Formula & Space group & Case & Method & Remark & Result \\
\hline
6R-tantalum disulphide & - & atomically thin sheet, 2 layers & PBEsol & - & DOS near E$_F$ (about ±0.2 eV) 0.605 states/eV per atom \\
TaNbC$_2$(110) surface & P4/mmm & 6.7 Å film & RPBE & - & DOS near E$_F$ (about ±0.2 eV) 0.359 states/eV per atom \\
MnFe2 & P-3m1 & (10-10) surface, 10.2 Å film & PBEsol & - & DOS near E$_F$ (about ±0.2 eV) 1.188 states/eV per atom; spin polarization ratio near the Fermi energy 33.50 %; maximum local spin moment 3.024 μ_B \\
WCrSi$_4$(100) surface & C2/m & 15.3 Å film & PBE & doubtful & DOS near E$_F$ (about ±0.2 eV) 0.406 states/eV per atom \\
Hf$_2$RuNi(110) surface & P4/mmm & 8.9 Å film & PBEsol & - & DOS near E$_F$ (about ±0.2 eV) 0.803 states/eV per atom \\
PtHg$_2$GaPb$_2$(11-20) surface & R-3m & 4.7 Å film & PBEsol & - & DOS near E$_F$ (about ±0.2 eV) 0.542 states/eV per atom \\
HfNi$_2$Si$_2$ & I4/mmm & - & revPBE & - & DOS near E$_F$ (about ±0.2 eV) 0.549 states/eV per atom \\
RuPdSi4 & R-3m & - & r2SCAN & - & DOS near E$_F$ (about ±0.2 eV) 0.342 states/eV per atom \\
PtSeTe & P3m1 & (11-20) surface, 7.9 Å film & PBE & - & DOS near E$_F$ (about ±0.2 eV) 0.670 states/eV per atom \\
Ag$_2$NiSn(100) surface & P4/nmm & 6.3 Å film & PBE & - & DOS near E$_F$ (about ±0.2 eV) 0.663 states/eV per atom \\
α-titanium(11-20) surface & P6$_3$/mmc & 4.4 Å film & PBEsol & - & DOS near E$_F$ (about ±0.2 eV) 1.873 states/eV per atom \\
orthorhombic nickel monosilicide & Pnma & - & PBE & - & DOS near E$_F$ (about ±0.2 eV) 0.285 states/eV per atom \\
Ta2Si & I4/mcm & (101) surface, 3.9 Å film & PBE & - & DOS near E$_F$ (about ±0.2 eV) 0.872 states/eV per atom \\
AlCu & - & (100)-oriented film, about 9 Å thick, with Pt for the outermost Al & PBE & doubtful & DOS near E$_F$ (about ±0.2 eV) 0.311 states/eV per atom \\
Cu3Al4 & C2/m & - & r2SCAN & - & DOS near E$_F$ (about ±0.2 eV) 0.317 states/eV per atom \\
Ir$_2$AlSi$_2$ & P-3m1 & - & PBE & - & DOS near E$_F$ (about ±0.2 eV) 0.207 states/eV per atom \\
hexagonal close-packed palladium(0001) surface & - & 6.8 Å film & PW91 & - & DOS near E$_F$ (about ±0.2 eV) 2.396 states/eV per atom \\
AuNiSb2 & P-3m1 & - & PBE & - & DOS near E$_F$ (about ±0.2 eV) 0.446 states/eV per atom; mean Fermi speed 6.551 10⁵ m/s \\
Fe2P2S3Se3 & Cm & sheet, 2 layers & rVV10 & - & DOS near E$_F$ (about ±0.2 eV) 0.607 states/eV per atom; spin polarization ratio near the Fermi energy -32.16 %; maximum local spin moment 3.223 μ_B \\
AuIn & P4/mmm & (110) surface, 10.7 Å film & r2SCAN & - & DOS near E$_F$ (about ±0.2 eV) 0.284 states/eV per atom \\
aluminium & - & (111)-oriented film, about 12 Å thick, with Sn for the outermost Al & PBE & doubtful: the k-mesh, or the interpolation on it, may be too coarse & DOS near E$_F$ (about ±0.2 eV) 0.430 states/eV per atom \\
Mo$_2$AsP(010) surface & Pmc2$_1$ & 12.8 Å film & PBE & - & DOS near E$_F$ (about ±0.2 eV) 0.629 states/eV per atom \\
Fe2Co2PtNi & Amm2 & (010) surface, 7.3 Å film & PBEsol & - & DOS near E$_F$ (about ±0.2 eV) 1.063 states/eV per atom; spin polarization ratio near the Fermi energy -64.76 %; maximum local spin moment 2.924 μ_B \\
LaCuSbO & P4/nmm & (100) surface, 8.2 Å film & r2SCAN & - & DOS near E$_F$ (about ±0.2 eV) 0.333 states/eV per atom \\